Calculated properties

hexagonal GaN [P63mc], hexagonal wurtzite, tensile loading parallel to [2-1-10], cell otherwise free to deform; r²SCAN; distance between the Ga-N neighbours that the load stretches most (at 0% tensile strain) 1.949 Å; distance between the Ga-N neighbours that the load stretches most (at 1% tensile strain) 1.954 Å; distance between the Ga-N neighbours that the load stretches most (at 2.5% tensile strain) 1.963 Å; distance between the Ga-N neighbours that the load stretches most (at 5% tensile strain) 1.980 Å; distance between the Ga-N neighbours that the load stretches most (at 7.5% tensile strain) 1.998 Å; distance between the Ga-N neighbours that the load stretches most (at 10% tensile strain) 2.019 Å